Computed values

At the r2SCAN level, La3IrNi2Pb3 (space group P-62m) (-2.25% biaxial strain in the (0001) plane) shows an ε⊥ (normal to the (0001) plane) of 2.228 %.